Calculated properties

SiC (silicon carbide) (F$\bar{4}$3m), As_Si at the C core of the 90° Shockley partial dislocation, Burgers vector 1/6⟨112⟩, line along ⟨110⟩, glide plane (111), core structure: glide set, with the double-period reconstruction, one defect per 12.3 Å of line by DFT (r2SCAN) => As nearest-neighbour distance at the dislocation core (q = +1) 1.89 Å, Löwdin charge on As at the dislocation core in charge state +1 1.09 e, core-centre distance of the minimum-energy site, charge +1 0.9 Å, excess Voronoi volume of its most stable site in the clean dislocation core, for charge state +1 4.4 %